DFT results

compound  symmetry  system  method  margin of the class by G0W0 [eV]  inversion energy by G0W0 (negative if inverted) [eV]
HfAsTe  Immm  start: HSE06  G0W0 from HSE06 with spin-orbit coupling  1.79  -1.79